1. an O vacancy with added N near the interface of amorphous HfO2 on amorphous InGa3Zn2O8, 5.8 Å into the amorphous HfO2 from interface 1: HISS (remark: one site in one model; shallow levels aren't counted; the defect moves or rebonds away from this site; includes a wider rearrangement of the stack; a more oxidized form may be more stable) stable charge with the Fermi level at the VBM of amorphous InGa3Zn2O8 5 e